Simulation summary

1. Sc3CdAg2Sn3 (Amm2): SevenNet-0 (machine-learned potential) formation energy -0.46 eV/atom
2. (010)-oriented MnFe3 surface (Cmmm), t_film = 7.9 Å: PBEsol (remark: doubtful) magnetic moment 1.63 μB/atom
3. Al4GaAs2Sb3 (Cm): r2SCAN lattice constant a 7.307 Å, lattice constant b 4.234 Å, lattice constant c 17.40 Å, density 4.316 g/cm³, mean distance to the nearest neighbour 2.549 Å, mean distance from Al to its 4 nearest neighbours 2.580 Å
4. ordered Sn0.375Si0.125Ge0.5 (P-43m): r2SCAN transverse speed of sound in a polycrystal 2.791 km/s, elastic Debye temperature 307.7 K
5. (111)-oriented B32 LiZn surface, t_film = 7.0 Å: LDA (remark: doubtful) density of states within about 0.2 eV of the Fermi level 0.489 states/eV per atom
6. (100)-oriented Mg2SnSiN4 surface (I-4), t_film = 11.8 Å: HSE06@PBE calculated smallest direct gap 0.577 eV
7. (100)-oriented MnFeGe2 surface (P2_1), t_film = 4.6 Å: LDA work function 4.70 eV
8. SiO2 (silicon(IV) oxide) (C2), silver substitutional on silicon (site 2 of 4), x_Ag = 12.5%: PBE net spin moment of the cell 1 μB, largest spin moment on one atom 0.161 μB
9. CdHg3I5Br3 (Pmm2): PBE+D3(BJ) formation energy -0.66 eV/atom
10. (110)-oriented Pb6S5Se surface (P2/m), t_film = 11.1 Å: PBEsol ionization potential 4.92 eV
11. (11-20)-oriented AlNb2 surface (P6_3/mmc), t_film = 9.3 Å: PBEsol mean distance to the nearest neighbour 2.688 Å, distance between the film's outermost nuclei 7.629 Å, shortest distance between two atoms 2.625 Å
12. HfGeO4 (I41/a), (101) surface, 8.8 Å film: PBEsol calculated band gap 3.32 eV